Calculations on the indium antimonide In₅Sb (space group P-62m, No. 189) with r2SCAN yield a PDOS(E_F) of indium 5s orbitals per eV per atom of In of 0.13, a PDOS(E_F) of indium 5p orbitals per eV per atom of In of 0.36, a PDOS(E_F) of antimony 5s orbitals per eV per atom of Sb of 0.044 and a PDOS(E_F) of antimony 5p orbitals per eV per atom of Sb of 0.61.
Calculations on Zr₄CBi₂N (space group P-3m1, No. 164) with r2SCAN yield a PDOS(E_F) of zirconium 4d orbitals per eV per atom of Zr of 0.63, a PDOS(E_F) of carbon 2p orbitals per eV per atom of C of 0.086, a PDOS(E_F) of bismuth 6s orbitals per eV per atom of Bi of 0.016, a PDOS(E_F) of bismuth 6p orbitals per eV per atom of Bi of 0.43 and a PDOS(E_F) of nitrogen 2p orbitals per eV per atom of N of 0.065.
With r2SCAN+U, we obtain for the lanthanum silver manganese oxide La₇AgMn₈O₂₄ (space group Pm-3m, No. 221) a PDOS(E_F) of silver 4d orbitals per eV per atom of Ag of 0.001, a PDOS(E_F) of lanthanum 5d orbitals per eV per atom of La of 0.002, a PDOS(E_F) of lanthanum 4f orbitals per eV per atom of La of 0.001, a PDOS(E_F) of manganese 3d orbitals per eV per atom of Mn of 0.21 and a PDOS(E_F) of oxygen 2p orbitals per eV per atom of O of 0.050.
With r2SCAN, we obtain for intermetallic Ca₂LaAu₂ (space group Pmmn, No. 59) a PDOS(E_F) of calcium 3d orbitals per eV per atom of Ca of 0.53, a PDOS(E_F) of lanthanum 5d orbitals per eV per atom of La of 1.33, a PDOS(E_F) of lanthanum 4f orbitals per eV per atom of La of 0.14 and a PDOS(E_F) of gold 5d orbitals per eV per atom of Au of 0.055.